Simulation summary

low-density a-InGaZnO4 (ρ = 5.24 g/cm³), Ga atom (neighbours O at 1.81, 1.81, 1.85 and 1.94 Å; nearest metal Zn at 3.02 Å; 2.34 Å from the defect) at interstitial H (charge +1; as a hydroxyl; nearest metals Ga at 2.3 Å, Zn at 2.6 Å, In at 2.6 Å, Zn at 3.1 Å and Zn at 3.4 Å) | LAK on r2SCAN geometries (remark: such values missed their lab check; a learned potential made the glass) | ⁷¹Ga quadrupolar coupling constant C_Q 22.2 MHz | asymmetry ηQ of the quadrupole coupling tensor 0.19